Calculated properties

- a-InGaZnO4 (6.9 OH/nm²), surface Ga atom (bonded to 3 O, and to C of the adsorbate; 1.0 Å below the adsorbate-free surface's top heavy atom) beside reacted GaMe3 (split into C2H6Ga (on O) and CH3 (on Ga)), 0.86 nm⁻² coverage: PBEsol ΔSCF on r2SCAN+rVV10 geometries (remark: its lab check passed, but had no case like this; one small patch, and a learned potential made the glass; the surface is metastable, as it has a lower form; its calibration, in a metal, may not carry over; other products may be lower) Ga 2p3/2 BE (vs. E_vac of the adsorbate-free surface, one-point calibration to experiment) 1121.56 eV